Simulation summary

PbHgPuBr6 [P312] by r2SCAN+rVV10 -> electron mass (in the ab plane) 1.8 m_e, electron mass (along c) 2.5 m_e
tetragonal NbPd8 [I4/mmm, tetragonal] by DFT-r2SCAN -> width of hyperbolic range 0.00 eV, mean interband ε2 from 800 to 2500 nm 45
cubic MoZn6 [Fm-3m, cubic] by DFT-r2SCAN -> bulk modulus 109 GPa
hexagonal ScMn3Rh3P4 [P-6m2, hexagonal] by DFT-r2SCAN -> volume 13.9 Å³ per atom
BaRuSn4 [I4/mcm] by DFT-r2SCAN -> absorption of a small sphere in water (400 to 700 nm) 10 μm²/μm³, absorption of a small sphere in water (700 to 1350 nm) 6.6 μm²/μm³
ZnIn2 [Fm-3m] by DFT-r2SCAN -> interband ε2 (3 eV) 11, interband ε2 (5 eV) 1.8
CaCo2Zn [R3m] by DFT-r2SCAN -> quadrupole coupling size (Zn) 21.4 MHz, highest NQR line (Zn) 6.43 MHz
CaRuBN [P4/nmm] by DFT-r2SCAN -> plasma frequency 5.16 eV, rms Fermi velocity 5.81 ×10⁵ m/s, resistivity times mean free path 11.5 ×10⁻¹⁶ Ω m², lowest plasma frequency 1.03 eV, highest plasma frequency 6.28 eV, resistivity times mean free path along best axis 7.82 ×10⁻¹⁶ Ω m²
RbNaNbCl6 [P-31c] by r2SCAN+rVV10 -> mean Bader charge (Rb) 0.89 e, mean Bader charge (Na) 0.88 e, mean Bader charge (Nb) 2.22 e, mean Bader charge (Cl) -0.67 e
inverse weberite MnVF5·2H2O by DFT-HSE06 -> theoretical band gap 3.54 eV
rhombohedral Al7Se10 [R32, rhombohedral] by r2SCAN+rVV10 -> theoretical least direct gap 2.56 eV
monoclinic CsK2Tl3I6 [C2/m, monoclinic] by r2SCAN+rVV10 -> electrons per atom (filled shells, Tl 6p) 0.9, electrons per atom (filled shells, I 5p) 5.5, band centre from the valence band top (filled shells, I 5p) -1.14 eV